## rutile VO2 in P42/mnm, spins alternating (001) planes
DFT-PBEsol results
electronic density of states near the Fermi level (within about 0.4 eV): 0.750 states/eV per atom
highest spin moment of any atom: 0.000 μB
ΔE with respect to the FM-initialized state: 44.77 meV per V atom

## RuFeAl$_{2}$ in P4/mmm
DFT-PBEsol results
electronic density of states near the Fermi level (within about 0.2 eV): 0.941 states/eV per atom
Fermi-surface average of v$_{F}$: 3.451 10⁵ m/s
DOS spin polarization near E$_{F}$: -48.18 %

## Na3AuI4 in R-3m
PBE+D3(BJ) results
volume per atom: 31.1 Å3/atom

## HfMoN$_{2}$ in P$\bar{6}$m2
DFT-r2SCAN results
electronic density of states near the Fermi level (within about 0.2 eV): 0.565 states/eV per atom
Fermi-surface average of v$_{F}$: 2.806 10⁵ m/s

## BiRuO3 in R3c, +3% biaxial strain in the (0001) plane
MACE-MPA-0 (machine-learned potential) results
volume per atom: 13.0 Å3/atom

## MnZnO$_{2}$ in Cm
PET-OMat-S (machine-learned potential) results
remark: doubtful
Voigt–Reuss–Hill shear modulus: 32.58 GPa
E$_{Hill}$: 89.16 GPa
max. Γ phonon freq. (computed cell): 501.4 cm⁻¹
Poisson's ratio (Voigt–Reuss–Hill average): 0.368
speed of sound (longitudinal, polycrystalline): 5.728 km/s
polycrystalline transverse sound velocity: 2.617 km/s

## ScGa$_{5}$N$_{6}$ in Cm
MACE-MPA-0 (machine-learned potential) results
volume per atom: 12.1 Å3/atom

## SrCaPCl in Pmmm, with the lattice vectors of SrCaPBr
DFT-PBE results
calculated minimum vertical band gap: 0.156 eV